[DFT-r2SCAN] Fe7NiB4 [Amm2], neutral V_Fe defect (site 2 of 5), pure-element reservoirs, 36-atom supercell: defect formation enthalpy ΔH_f = 2.09 eV
[DFT-r2SCAN] TeSe2, S_Se defect in a sheet, 1/24 substitution: valence band maximum below the vacuum level = 5.46 eV